Calculations on tetragonal Hf₅Co₂Ir (I4/mcm) with r2SCAN meta-GGA yield an electronic density of states N(EF) with SO coupling of 0.77 per eV per atom and an atomization energy per atom with SOC of 6.16 eV atom⁻¹.
Calculations on BaAg2 (P6/mmm) with r2SCAN meta-GGA yield a product of resistivity and electron mean free path along the least favourable axis of 33.5 ×10⁻¹⁶ Ω m².